Crystal  Space group  Functional  Result
CsRbPtTe2  Imm2  r2SCAN+rVV10 shifted to the HSE06 gap  refractive index at 589 nm for light polarized along a 3.41; real part of the refractive index for E ∥ b at 589 nm 2.83; refractive index n in the crystallographic c direction at λ = 589 nm 2.24
C16H17N  P21  r2SCAN+rVV10 shifted to the HSE06 gap  refractive index at 21° from [001] at a wavelength of 589 nm 1.71; real part of the refractive index for E ∥ b at 589 nm 1.75; refractive index at 589 nm for light polarized at 29° to a 1.82